- aminated m-HfO2(001) (3.8 μ-NH2 nm⁻², 3.8 μ-OH nm⁻²), reacted hexafluoroacetylacetone (enol) (split into C5HF6O2 (on Hf) and H (on O)), adsorbed at an areal density of 0.95/nm²: r²SCAN on r²SCAN+rVV10 geometries (remark: the surface is metastable, as it has a lower form; other products may be lower) change in vacuum level on adsorption (after minus before) 0.78 eV
- (101) surface of α-cristobalite SiO2 with a single-silanol density of 4.9 nm⁻², adsorbed product of the step O-Mo(NtBu)2(NMe2)* + H2S → O-Mo(NtBu)2(SH)* + HNMe2 (earlier: Mo(NtBu)2(NMe2)2 binds at O-H and loses NMe2 as HNMe2), adsorbed at an areal density of 0.61/nm²: r²SCAN on r²SCAN+rVV10 geometries (remark: the product may have lower forms) change in vacuum level on adsorption (after minus before) -0.42 eV
- β-Si3N4(0001):F,NH (6.0 and 6.0 nm⁻²), intact adsorbed AlMe2(OiPr), adsorbed at an areal density of 0.67/nm²: r²SCAN on r²SCAN+rVV10 geometries (remark: at best metastable, as a reacted form is lower) change in vacuum level on adsorption (after minus before) 0.11 eV
- bare GaN(10-10), intact adsorbed CO2, coverage 1.01 per nm²: r²SCAN on r²SCAN+rVV10 geometries change in vacuum level on adsorption (after minus before) 0.61 eV
- fluorinated wurtzite ZnO(10-10) (F coverage 11.9 nm⁻²), reacted SiHCl3 (split into Cl2HSi (on O) and Cl (on Zn)), adsorbed at an areal density of 0.75/nm²: r²SCAN on r²SCAN+rVV10 geometries (remark: the surface is metastable, as it has a lower form; other products may be lower) change in vacuum level on adsorption (after minus before) -0.46 eV
- hydroxylated β-Ga2O3(010), with 5.8 terminal OH and 5.8 bridging OH per nm², adsorbed product of the step O-H* + ZrCl4 → O-ZrCl3* + HCl, coverage 0.73 per nm²: r²SCAN on r²SCAN+rVV10 geometries (remark: the product may have lower forms) change in vacuum level on adsorption (after minus before) 0.84 eV
- Si0.5Ge0.5(100), with OH on each dimer's Si and H on its Ge, on alternate sides of the row, reacted ClF3 (split into Cl (on Si) and 3 × F (on Si)), coverage 0.82 per nm²: r²SCAN on r²SCAN+rVV10 geometries (remark: one random arrangement of the alloy; other products may be lower) change in vacuum level on adsorption (after minus before) 0.24 eV